Task: estimate the HSE06 result for the (100) surface of RbBaBr3 (Pmmn) (12.2 Å film).
Answer: theoretical electronic band gap 5.04 eV

Q: What does LDA give for Mn4AlC2As (No. 187)?
A: The theoretical electronic band gap is 0.00 eV.

Q: What does HISS give for a (10-10)-oriented NbCoP surface (No. 189) (15.6 Å thick film)?
A: The theoretical electronic band gap is 0.00 eV.

Q: What does HSE06 give for W8Mo (No. 139)?
A: The theoretical electronic band gap is 0.00 eV.

Q: What does LDA give for the (100) surface of InGa2Sn (P4/nmm) (9.8 Å film)?
A: The theoretical electronic band gap is 0.00 eV.

Task: estimate the PBEsol result for a (10-10)-oriented Hf6In2N surface (No. 164) (10.8 Å thick film).
Answer: theoretical electronic band gap 0.00 eV

Q: What does HSE06 give for W2Ir3RhAl2 (No. 107)?
A: The theoretical electronic band gap is 0.00 eV.

Task: estimate the HSE06 result for a (100)-oriented ordered In0.8Al0.2P0.8Sb0.2 surface (No. 119) (8.4 Å thick film).
Answer: theoretical electronic band gap 1.17 eV

Task: estimate the HISS result for a (100)-oriented V4NiGa surface (No. 65) (5.9 Å thick film).
Answer: theoretical electronic band gap 0.00 eV

Q: What does HISS give for Zn5SeTe4 (I-4m2)?
A: The theoretical electronic band gap is 2.39 eV.

Task: estimate the PBEsol result for LaSc2Ni (P4/mmm).
Answer: theoretical electronic band gap 0.00 eV

Q: What does HSE06 give for a (010)-oriented Mg2PtAg3O6 surface (No. 12) (13.8 Å thick film)?
A: The theoretical electronic band gap is 0.00 eV.